A recoiling O atom in HfO2 (monoclinic baddeleyite structure, axes a < b < c, β = 99°, bonded to 4 Hf, 192-atom cell at 0 K, kicked about 3° off [100], 61° from pointing at a bonded neighbour, on a line that passes 1.1 Å from the O atom 2.8 Å ahead) was studied in r2SCAN molecular dynamics (remark: this method missed its lab check in oxides), where its threshold displacement energy for any permanent damage equals 41.0 eV and its displacement threshold energy E<sub>d</sub> for creating a Frenkel pair of any atom equals 41.0 eV.